Computed values

[r²SCAN] SnGaIrSr (space group R3m, #160): zz component of the Sr electric-field-gradient tensor in its principal axis system = -4.09 ×10²¹ V/m², EFG asymmetry parameter η at the Sr site = 0.00, Sr quadrupolar coupling constant CQ (absolute value) = 30.1 MHz, frequency of the uppermost Sr NQR line = 5.02 MHz, zz component of the Ga electric-field-gradient tensor in its principal axis system = 13.1 ×10²¹ V/m², EFG asymmetry parameter η at the Ga site = 0.00
[r²SCAN] VScCa2O6 (space group P21/c, #14): zz component of the Ca electric-field-gradient tensor in its principal axis system = -2.06 ×10²¹ V/m², EFG asymmetry parameter η at the Ca site = 0.17, Ca quadrupolar coupling constant CQ (absolute value) = 2.04 MHz, frequency of the uppermost Ca NQR line = 0.435 MHz, zz component of the Sc electric-field-gradient tensor in its principal axis system = -0.54 ×10²¹ V/m², EFG asymmetry parameter η at the Sc site = 0.42